Computed values

compound & symmetry & functional & magnetic moment per atom [μ_B/atom] \\
\hline
RbZr2N3 & I4/mmm & DFT-HSE06 & 0.00 \\